compound; space group; case; theory; total (electronic + ionic) dielectric constant passed to AMSET; effective polar phonon energy [meV]
HgP2; Pna21; temperature: 600, bands: hse06, carriers: holes, doping: 19; phonons at Γ and the response to a field (r2SCAN+rVV10); 15.1; 15
ordered GeAs1.5P0.5; Cm; temperature: 900, bands: hse06, carriers: holes, doping: 19; phonons at Γ and the response to a field (r2SCAN+rVV10); 13.0; 26
MgTe2; Pnnm; temperature: 900, bands: hse06, carriers: electrons, doping: 19; phonons at Γ and the response to a field (r2SCAN); 12.4; 30
schafarzikite-type MgSb2O4; -; temperature: 900, bands: hse06, carriers: holes, doping: 19; phonons at Γ and the response to a field (r2SCAN); 9.1; 52
VCoSi; F-43m; temperature: 300, bands: hse06, carriers: holes, doping: 19; phonons at Γ and the response to a field (r2SCAN); 39.4; 50
Zn2HgS3; Fdd2; -; phonons at Γ and the response to a field (r2SCAN); 11.7; 28
Mg5ZnSb4; Pm; -; phonons at Γ and the response to a field (r2SCAN); 32.1; 22
ZnSb2; Pna21; temperature: 600, bands: hse06, carriers: electrons, doping: 19; phonons at Γ and the response to a field (r2SCAN); 13.6; 19
In2Se3; C2; temperature: 600, bands: hse06, carriers: electrons, doping: 19; phonons at Γ and the response to a field (r2SCAN+rVV10); 23.0; 17
Pb2PoTe; R-3m; temperature: 300, bands: hse06, carriers: holes, doping: 19; phonons at Γ and the response to a field (r2SCAN+rVV10); 433.6; 13
stannite-type ZnCu2GeS4; -; -; phonons at Γ and the response to a field (r2SCAN); 10.4; 36
TaTiKO5; Pnma; temperature: 300, bands: hse06, carriers: holes, doping: 19; phonons at Γ and the response to a field (r2SCAN); 19.1; 53